Compound & Symmetry & Case & Theory & Remark & E_surf [J/m²] \\
\hline
Cu3Au-type Pd3Pb(110) surface & - & - & r2SCAN+rVV10 & - & 1.63 \\
orthorhombic Ac2Pd2Hg(001) surface & Pmmn & - & r2SCAN+rVV10 & - & 0.78 \\
SrInSiH & P-3m1 & (10-11) surface & r2SCAN+rVV10 & - & 0.96 \\
tetragonal Hf2Te(001) surface & P4/nmm & - & r²SCAN & - & 0.07 \\
half-Heusler YAuPb(100) surface & - & - & r²SCAN & - & 1.08 \\
rhombohedral MgMo6S8(10-11) surface & R-3 & - & r²SCAN & - & 0.40 \\
cubic NiSi2(311) surface & Fm-3m & ISPIN = 1 & PBE & - & 1.25 \\
Li2PtPb & F-43m & (311) surface & r2SCAN+rVV10 & - & 1.02 \\
orthorhombic Ag2PdO2(001) surface & Immm & - & r2SCAN+rVV10 & - & 0.71 \\
half-Heusler TiCoSb(100) surface & F-43m & ISPIN = 1 & r2SCAN+rVV10 & - & 2.39 \\
tetragonal Pt5ZnP(112) surface & P4/mmm & - & r²SCAN & - & 1.57 \\
rhombohedral Ag2TaSbO6(10-14) surface & R-3 & - & r2SCAN+rVV10 & - & 1.41 \\
alpha-Li3BN2(001) surface & - & - & r2SCAN+rVV10 & may be polar & 1.82 \\
orthorhombic YPdGe2(103) surface & Immm & - & r²SCAN & - & 1.07 \\
cubic TiTc(211) surface & Pm-3m & - & PBE & - & 2.64 \\
cubic La3Lu(110) surface & Pm-3m & - & PBE & - & 0.88 \\